Hf3ZrO8 (Pm) / GGA-PBEsol / bulk modulus: 253 GPa
CrCoNi3 (Cm) / MEAM (force field) / bulk modulus: 191 GPa
NbWB (Cmcm) / GGA-PBEsol / bulk modulus: 297 GPa
In3BP3Sb (Amm2) / PET-MAD-S 1.6 (machine-learned potential) / bulk modulus: 69 GPa
FrK3I4 (Cmmm) / PET-MAD-S 1.6 (machine-learned potential) / bulk modulus: 10 GPa
ZnBi2TiO6 (R3) / SevenNet-0 (machine-learned potential) / bulk modulus: 79 GPa
Y2IrSi (Amm2) / GGA-PBEsol / bulk modulus: 102 GPa
Ti6SeO5 (P-62m) / HSE06 hybrid DFT / bulk modulus: 223 GPa
CaGa2O4 (Fd-3m) / PET-MAD-S 1.6 (machine-learned potential) / bulk modulus: 160 GPa
Ba2Sr2Mg4Si3Ge (I4mm) / GGA-PBEsol / bulk modulus: 41 GPa
MgBiSbF12 (P1) / PET-MAD-S 1.6+D3(BJ) (machine-learned potential) / bulk modulus: 25 GPa
Ti3Cr2Si2C7 (R3m) / SevenNet-l3i5 (machine-learned potential) / bulk modulus: 179 GPa
CoPt3Si8 (Pm-3m) / SOGGA / bulk modulus: 184 GPa
Pb2Zn2STe3 (Pm) / PET-OMat-S (machine-learned potential) / bulk modulus: 32 GPa
CuAu-type CuInSe2 / GGA-PBEsol / bulk modulus: 64 GPa [experiment: CuInSe2 (chalcopyrite, I-42d): bulk modulus 48 GPa]
MgPd2As (Fm-3m) / GGA-PBEsol / bulk modulus: 129 GPa